## Nb2TaSrO6 (Amm2), -2% biaxial strain in the (100) plane
LDA results
average volume per atom: 12.0 A^3/atom

## RbLuTe2 (I4/mcm)
mBJ results
electron band mass: 0.91 m_0

## Pb2ZrTiO6 (Amm2)
GGA-PBEsol results
remark: doubtful
electron band mass: 0.46 m_0

## TiSiC2 (P3m1), on the lattice of ZrSiC2
GGA-PBE results
calculated band gap Eg: 0.71 eV

## ZnSnO2 (C2/m)
MACE-MPA-0 (machine-learned potential) results
G_Hill: 23.61 GPa
Young's modulus (Voigt–Reuss–Hill average): 63.46 GPa
ν_VRH: 0.344
longitudinal acoustic velocity (polycrystalline average): 3.945 km/s
S-wave velocity of the polycrystalline material: 1.923 km/s
ΘD (elastic): 266.5 K

## InGaAsSb (P3m1), -1% biaxial strain in the (0001) plane
GGA-PBE results
a-axis lattice constant: 4.327 Å
cell parameter along the c axis: 7.298 Å
density ρ: 5.349 g/cc
average nearest-neighbor distance: 2.644 Å
minimum distance from Sb to its nearest neighbors: 2.696 Å
longest Sb bond length in the first coordination shell: 2.770 Å

## SnCuInAg (Pmn21), +2.4% shear strain between [100] and [010]
LDA results
D(E) averaged from about 0.2 eV below to about 0.2 eV above EF: 0.346 states/eV per atom
strain energy per atom: 1.258 meV per atom
shearing stress: 0.783 GPa

## PtFeSr (Imma)
GGA-PBEsol results
formation energy: -0.25 eV per atom

## MoZrN2 (P-6m2), +1% biaxial strain in the (10-10) plane
r²SCAN results
remark: doubtful
Fermi-surface average of vF: 2.462 10⁵ m/s

## Li2F (P-3m1)
GGA-PBEsol results
a-axis lattice constant: 2.853 Å
cell parameter along the c axis: 5.020 Å
density ρ: 1.543 g/cc
average nearest-neighbor distance: 2.017 Å
minimum distance from Li to its nearest neighbors: 2.017 Å
longest Li bond length in the first coordination shell: 2.017 Å

## cubic CsO4Cl (F-43m), -1% uniaxial strain along [110]
GGA-PBE results
density ρ: 2.928 g/cc
average nearest-neighbor distance: 1.788 Å
minimum distance from Cl to its nearest neighbors: 1.466 Å
longest Cl bond length in the first coordination shell: 1.467 Å
expt.: unstrained CsO4Cl (H0_2, Pnma): density 3.327 g/cm³

## CuPt-ordered Al0.5Ga0.5As (R3m)
GLLB-SC results
calculated band gap Eg: 1.50 eV

## VMn3Li2O8 (R-3m)
GGA-PBEsol results
net spin moment: 0.64 μB/atom

## Co3Na4O6 (Cm)
PBE+U results
average volume per atom: 14.5 A^3/atom

## CaHg2Sb2 (I4/mmm), at 4 GPa
PBE+D3 results
average volume per atom: 26.5 A^3/atom

## Zr2Br5Cl3 (P1), +1.2% biaxial strain in the (010) plane
PBE+D3(BJ) results
calculated band gap Eg: 2.81 eV